DFT results

orthorhombic Sc2Pd3 (space group Cmcm) by DFT-r2SCAN => average Bader charge of Sc 1.61 e, average Bader charge of Pd -1.07 e
cubic Na4Ga3Ge3O12Br (space group P-43n) by r2SCAN+SOC => r2SCAN+SOC band gap 3.96 eV
orthorhombic La2Pt5Zn5 (space group Pmmm) by DFT-r2SCAN => DOS at EF with SOC 0.42 per eV per atom, cohesive energy per atom with spin-orbit coupling (SOC) 4.19 eV per atom
monoclinic B3S3Br3 (space group P2_1/c) by r2SCAN+rVV10 shifted to the HSE06 gap => direct absorption onset at α = 1 μm⁻¹ 4.63 eV, computed absorption onset relative to the band gap 0.22 eV, direct absorption onset at α = 10 μm⁻¹ 4.78 eV, 589 nm absorption coefficient due to k-conserving transitions 0.00 per μm, maximum theoretical PV efficiency for a 0.5-micrometer-thick absorber (direct absorption only) 0.0 %